{"compound": "AlGaSb (18.75% Al)/AlGaSb (6.25% Al) heterojunction grown on GaSb(001)", "method": "HSE06 + spin-orbit coupling", "conduction band offset ΔE_c (positive if lower in the first layer) [eV]": -0.109, "valence band offset ΔE_v (positive if lower in the second layer) [eV]": -0.0514, "calculated energy gap of the first layer [eV]": 0.800, "calculated energy gap of the second layer [eV]": 0.640}